compound; space group; theory; remark; hole mass (harmonic mean over directions) [m_e]
Y4Te3Se4; C2/m; TM; doubtful; 0.368